{"compound": "monoclinic VAlO4", "space_group": "C2/m", "method": "r²SCAN+U, of the electrons alone, at long wavelengths", "birefringence δ": 0.291, "refractive index": 2.170}
{"compound": "BaRu2O4", "space_group": "Pmmn", "method": "r²SCAN", "volumetric mass density [g/cm3]": 6.97, "energy above the lowest-energy combination of other phases [meV per atom]": 194, "atomization energy per atom [eV atom⁻¹]": 5.24}